DFT results

Task: estimate the PBEsol result for Cu2Ni3Co3 [#25] (+2% biaxial strain in the (100) plane, other dimensions held).
Answer: avg. NN distance rNN 2.437 angstrom, minimum first-shell coordination distance d_min of Cu 2.437 angstrom and maximum distance from Cu to its first-shell neighbors 2.569 angstrom

Q: What does PBEsol give for Co2PBr [#187] (-1% biaxial strain in the (0001) plane)?
A: The lowest optical phonon frequency at Γ (imaginary shown as negative) is 54.83 cm⁻¹.

Task: estimate the PET-OMat-S+D3(BJ) (machine-learned potential) result for Al6GaAs7 [#119].
Answer: elastic stiffness c44 51.96 GPa, Hill-averaged Poisson ratio 0.268, calculated Vickers hardness (empirical relation) 6.001 GPa, aggregate compressional wave velocity VP 5.642 km/s, speed of sound (shear waves, polycrystal) 3.179 km/s and Debye temperature from elastic constants 371.3 K

Q: What does HSEsol give for GaCrS2Br2 [#25]?
A: The theoretical E_gap is 1.5 eV.

Task: estimate the rev-vdW-DF2 result for BSb [P63/mmc].
Answer: density ρ 4.785 g/cm3, avg. NN distance rNN 2.157 angstrom, a-axis length 3.737 angstrom, lattice parameter c 7.610 angstrom and average distance from the Sb site to its 3 nearest neighbors 2.157 angstrom

Q: What does PET-OMAD-S (machine-learned potential) give for YScInN3 [I4mm] (+1% biaxial strain in the (100) plane)?
A: The volume is 13 Å^3/atom.

Q: What does PBE give for Rb3NaLi4S4 [P-43m] (remark: doubtful)?
A: The directionally averaged hole effective mass (harmonic mean) is 2.832 mₑ.

Q: What does LDA give for ordered Cd0.5Hg0.5Se [#115] (-4.5% biaxial strain in the (001) plane)?
A: The volume is 28 Å^3/atom.

Q: What does PBE give for cobalt aluminide [#198] (remark: without LO-TO splitting)?
A: The maximum zone-center phonon frequency (no LO-TO splitting) is 403 cm⁻¹.

Task: estimate the r2SCAN result for AlGaBAs3 [#156].
Answer: volume 20 Å^3/atom

Task: estimate the PBEsol result for monoclinic AlNbO4 [C2/m] (on the lattice of GaNbO4).
Answer: avg. NN distance rNN 1.889 angstrom and average distance from the Al site to its 6 nearest neighbors 1.956 angstrom

Task: estimate the PET-OMat-S (machine-learned potential) result for ordered InSb0.25As0.75 [#215].
Answer: volume 31 Å^3/atom